Formula  Space group  Functional  Temperature derivative of the energy gap near 300 K at constant lattice parameters, from r2SCAN lattice dynamics [meV/K]
triclinic SrSi₇P₁₀  P1  r²SCAN  -0.417
CdAlSbTe  R3m  r²SCAN  -0.359
orthorhombic perovskite ScAlO₃  -  r²SCAN  -0.534